Simulation summary

AgCu (No. 221) was studied in HSE (remark: doubtful: it includes the strain energy of another functional's geometry), where its heat of formation equals 0.10 eV atom⁻¹.

Within vdW-DF3-opt2, Sn₃SiGe₄ (No. 8) (+1.5% uniaxial strain along [001]) is found to have a mean density of states in a window of roughly ±0.2 eV centred on EF of 0.106 states/eV per atom.